Simulation summary

DFT-PBEsol run on tantalum niobium oxide TaNb3O8 in Cmmm, orthorhombic finished: N(E) within ~0.4 eV of EF = 0.455 states/eV per atom, G_VRH = 97.88 GPa, VRH Young's modulus = 260.6 GPa